Simulation summary

According to DFT (PBEsol), ZnN₂O₆ (Pa3̄) has a ρ of 3.001 g/cc, an average distance from each atom to its closest neighbor of 1.350 Å, a unit-cell parameter a of 7.484 Å and a mean distance between the zinc site and the 6 closest atoms of 2.115 Å. At the DFT (PBEsol) level, Fe₂PtNi (Pmmm) shows a ρ of 12.40 g/cc, an average distance from each atom to its closest neighbor of 2.489 Å, a unit-cell parameter a of 2.613 Å, a unit-cell parameter b of 3.628 Å, a cell parameter along the c axis of 5.163 Å and a mean distance between the nickel site and the 12 closest atoms of 2.560 Å.